Simulation summary

PET-OMat-S (machine-learned potential) gives GdGe2Zn2 (I4/mmm) (remark: without LO-TO splitting) a highest Γ-point phonon frequency of 225 cm⁻¹.
r2SCAN+D3(BJ) gives La2SnBr2 (R-3m) an electron effective mass m* of 0.39 m0.
r²SCAN gives SbGaN2 (R-3m) a ρ_calc of 7.375 g cm⁻³, a mean nearest-neighbour distance of 2.254 angstrom, a unit-cell parameter a of 3.244 angstrom, a lattice parameter c of 16.27 angstrom and an average nearest-neighbor distance at the 6-coordinate Sb site of 2.448 angstrom.
rev-vdW-DF2 predicts that As2S2Se (R-3m) has an elastic stiffness constant C33 of 41.39 GPa, an elastic stiffness constant C44 of 23.92 GPa and a VRH Poisson's ratio of 0.225.
GLLB-SC gives caesium hexafluorobromate (CsBrF6) (R-3m) (uniaxial strain ε = -1.5% along [0001]) (remark: doubtful) an electron effective mass m* of 1.90 m0.
r²SCAN gives Pb6S2SeTe3 (C2/m) a shortest Pb–neighbor distance in the first coordination shell of 3.027 angstrom and a distance from lead to the furthest atom in its first coordination sphere of 3.258 angstrom.
HSE gives Ni8Mg (I4/mmm) (on the lattice of Ni8Al) a calculated electronic band gap of 0.00 eV.
MACE-MPA-0 (machine-learned potential) predicts that ZrNb3O6 (R-3) has a modulus of rigidity (Hill average) of 49.01 GPa, a Hill Young's modulus EH of 130.0 GPa, an elastic stiffness constant C11 of 184.5 GPa, an elastic stiffness constant C12 of 92.03 GPa, an elastic stiffness constant C13 of 94.93 GPa and an elastic stiffness constant C33 of 191.3 GPa.
CHGNet 0.3.0 (machine-learned potential) predicts that NiGe (P4/mmm) (on the lattice of NiSi) has a modulus of rigidity (Hill average) of 39.45 GPa, a Hill Young's modulus EH of 114.6 GPa, an elastic stiffness constant C11 of 487.8 GPa, an elastic stiffness constant C12 of 373.0 GPa, an elastic stiffness constant C13 of 358.6 GPa and an elastic stiffness constant C33 of 458.0 GPa.
optPBE-vdW predicts that HfPdAg (I4mm) (+0.5% uniaxial strain along [110]) has a volume of 18.1 Å³/atom.
SevenNet-l3i5 (machine-learned potential) predicts that ZnSc2O (R-3m) (on the lattice of MgSc2O) has an elastic stiffness constant C44 of 43.26 GPa, a VRH Poisson's ratio of 0.313, an isotropic aggregate VP of 6.748 km s⁻¹, a polycrystalline transverse sound velocity of 3.523 km s⁻¹ and a θD from elastic constants of 453.9 K.
MACE-MPA-0+D3(BJ) (machine-learned potential) predicts that Au3NbSeTe3 (R3m) has an elastic stiffness constant C44 of 15.90 GPa, a VRH Poisson's ratio of 0.300, an isotropic aggregate VP of 2.435 km s⁻¹, a polycrystalline transverse sound velocity of 1.302 km s⁻¹ and a θD from elastic constants of 143.7 K.
MS1 predicts that Au3Pd (I4/mmm) has a DOS near EF (about ±0.2 eV) of 0.325 states/eV per atom and an average band velocity magnitude at EF of 9.309 10⁵ m/s.
OFR2 gives Ag8Pb (I4/mmm) (remark: doubtful: it includes the strain energy of another functional's geometry) an enthalpy of formation of 0.04 eV/atom.
EAM (force field) gives Al3Co2W3 (P-62m) (+2.4% biaxial strain parallel to (11-20)) (remark: doubtful: the cells may differ in a second way, such as a distortion that only some of them made, so their differences needn't come from the stated change) a volume of 16.1 Å³/atom.
rev-vdW-DF2 predicts that TaTe6Zr2 (C2/m) (+1.5% shear, axes [100] and [010]) has a calculated electronic band gap of 0.00 eV.